Computed values

[rev-vdW-DF2] reaction Ru(Me-amd)2(CO)2* + H* → Ru(Me-amd)(CO)2* + HMe-amd* on Ru(0001) precovered with 10.1 H per nm², 1.59 nm² cell, HMe-amd: N,N'-dimethylacetamidine, Me-amd: N,N'-dimethylacetamidinate (remark: the search may have missed a lower arrangement of the layer; the barrier may be too low, as DFT didn't follow the whole path): breaking Ru-N bond distance at the TS = 3.50 angstrom, d(N–H) at the transition state for the incipient bond = 1.41 angstrom, absolute value of the transition-state imaginary frequency, frozen slab = 988 cm⁻¹, Q_ads^TS (Bader, net) = -0.67 e, ZPE correction to the forward barrier = -0.12 eV